First-principles data

Crystal & Space group & System & Theory & Result \\
\hline
Cu5AgSe & No. 123 & - & HISS & mean density of states in a window of roughly ±0.2 eV centred on E_F 0.187 states/eV per atom \\
SrCuO2 & No. 63 & +1% uniaxial deformation along [010] & DFT (r2SCAN) & mean density of states in a window of roughly ±0.2 eV centred on E_F 0.358 states/eV per atom; spin polarization P close to the Fermi level -69.15 %; highest spin moment of any atom 0.566 μ_B; strain energy E_s 0.576 meV/atom; uniaxial normal stress (compression negative) 1.304 GPa \\
Hf2GaC & No. 160 & - & DFT (PBEsol) & mean density of states in a window of roughly ±0.2 eV centred on E_F 0.273 states/eV per atom; average v_F 5.868 10⁵ m/s; G_Hill 103.0 GPa; Young's modulus (Voigt–Reuss–Hill average) 250.3 GPa; C11 306.7 GPa; C12 77.02 GPa \\
Zr2TiS2Se4 & No. 156 & - & vdW-DF3-opt1 & mean density of states in a window of roughly ±0.2 eV centred on E_F 0.160 states/eV per atom \\